DFT results

Hf2ZrCo4Si4 (space group Immm) was studied in r2SCAN, where its density of states within about 0.4 eV of the Fermi energy equals 0.619 states/eV per atom and its energy relative to the composition-weighted average of Hf3Co4Si4 and Zr3Co4Si4 in their Immm forms equals -16.26 meV per atom.
A Nb-for-vanadium substitution in tetragonal titanium vanadium nitride (Ti4VN4) (space group I4/m) (1 in every 4 substituted) was studied in HSE06, where its density of states within about 0.4 eV of the Fermi energy equals 0.309 states/eV per atom.
Within r2SCAN, a Ru-for-Fe substitution in rhombohedral intermetallic FeCo3Ni (space group R3m) (1 in every 7 substituted) is found to have a density of states within about 0.4 eV of the Fermi energy of 0.833 states/eV per atom, a spin polarisation in the vicinity of the Fermi level of -65.76 %, a total spin magnetic moment of the cell of 61.81 μ_B and a max. atomic spin moment m_s of 2.906 μ_B.
Within WC, rhombohedral ordered Ga0.5Al0.5Bi (space group R3m) is found to have a density of states within about 0.4 eV of the Fermi energy of 0.101 states/eV per atom.
Neutral O at an interstitial site in tetragonal intermetallic RhCu4 (space group I4/m) (30-atom host supercell) was studied in BEEF-vdW, where its density of states within about 0.4 eV of the Fermi energy equals 0.595 states/eV per atom.
A neutral O vacancy defect (next to 1 Al and 1 Fe) in tetragonal strontium iron aluminum oxide (Sr2FeAlO6) (space group P4/mmm) (40-atom host supercell) was studied in PBEsol, where its density of states within about 0.4 eV of the Fermi energy equals 0.195 states/eV per atom, its spin polarisation in the vicinity of the Fermi level equals -5.09 % and its max. atomic spin moment m_s equals 2.584 μ_B.
Within HSE06, a Si-for-Ge substitution in tetragonal La2Ni4GeP3 (space group P-4m2) (1 in every 4 substituted) is found to have a density of states within about 0.4 eV of the Fermi energy of 0.374 states/eV per atom.
A Hf-for-Y substitution (next to 4 Al and 4 Zn) in tetragonal intermetallic Y4ZnAl3 (space group P4/mmm) (25% Hf doping) was studied in r2SCAN, where its density of states within about 0.4 eV of the Fermi energy equals 0.498 states/eV per atom.
Within r2SCAN, a Sc-for-Zr substitution (13-fold site) in hexagonal intermetallic Zr6CoIn2 (space group P-62m) (1 in every 18 substituted) is found to have a density of states within about 0.4 eV of the Fermi energy of 1.045 states/eV per atom.
Within LDA, hexagonal manganese cobalt phosphide (MnCo6P4) (space group P-6m2) is found to have a density of states within about 0.4 eV of the Fermi energy of 0.647 states/eV per atom, a spin polarisation in the vicinity of the Fermi level of -29.42 % and a max. atomic spin moment m_s of 3.277 μ_B.
In experiments on Fe5Si3 (P63/mcm), the ordered moment is 1.05 μB (D8_8 (Mn5Si3 type), for Fe, 0 K, 4d site). xifengite (Fe5Si3) was studied in LDA, where its density of states within about 0.4 eV of the Fermi energy equals 1.047 states/eV per atom, its spin polarisation in the vicinity of the Fermi level equals -28.29 % and its max. atomic spin moment m_s equals 1.614 μ_B.
Ti5MoCu2 (space group I4/mmm) was studied in HISS, where its density of states within about 0.4 eV of the Fermi energy equals 0.903 states/eV per atom.
Within r2SCAN, a Ca-for-Sr substitution (14-fold site) in orthorhombic intermetallic Sr3Pd (space group Cmcm) (1 in every 18 substituted) is found to have a density of states within about 0.4 eV of the Fermi energy of 0.694 states/eV per atom.
Within v2-sregTM, triclinic La6As3TeSe2 (space group P-1) is found to have a density of states within about 0.4 eV of the Fermi energy of 0.414 states/eV per atom.
Within BEEF-vdW, a neutral Zr vacancy defect (site 2 of 2) in triclinic ordered Zr0.75Ti0.25N (space group P-1) (32-atom host supercell) is found to have a density of states within about 0.4 eV of the Fermi energy of 0.324 states/eV per atom.
Within rev-vdW-DF2, Ta substituting for Ti in TiPtCu4 (space group F-43m) (1 in 4) is found to have a density of states within about 0.4 eV of the Fermi energy of 0.480 states/eV per atom.
Within rev-vdW-DF2, Tl2LiMnH6 (space group P-3m1) is found to have a density of states within about 0.4 eV of the Fermi energy of 0.254 states/eV per atom, a spin polarisation in the vicinity of the Fermi level of -98.63 % and a max. atomic spin moment m_s of 2.074 μ_B.
Within r2SCAN, ZnIr2Pd5 (space group Imma) is found to have a density of states within about 0.4 eV of the Fermi energy of 1.116 states/eV per atom.
Within r2SCAN+SOC, a neutral Ti interstitial in NbTi3O8 (space group Pmm2) (24-atom cell) is found to have a density of states within about 0.4 eV of the Fermi energy of 0.614 states/eV per atom.
A Cd-for-In substitution in Ti2InN MAX phase (1 in every 8 substituted) was studied in r2SCAN+SOC, where its density of states within about 0.4 eV of the Fermi energy equals 0.505 states/eV per atom.
Within HSE06, Zr substituting for La (site 1 of 2) in La6PtSe5 (space group C2/m) (1 in 18) is found to have a density of states within about 0.4 eV of the Fermi energy of 0.440 states/eV per atom.
Within HSEsol, orthorhombic ordered W0.75Mo0.25N (space group Pmn21) is found to have a density of states within about 0.4 eV of the Fermi energy of 0.441 states/eV per atom.
Within PBEsol, Sc substituting for Zr (3-fold site) in Zr3AlC2 MAX phase (space group P63/mmc) (16.7% Sc) is found to have a density of states within about 0.4 eV of the Fermi energy of 0.402 states/eV per atom.
Within rVV10, a neutral Te vacancy defect (site 4 of 5) in trigonal Ge2BiInTe5 (space group P3m1) (36-atom host supercell) is found to have a density of states within about 0.4 eV of the Fermi energy of 0.353 states/eV per atom.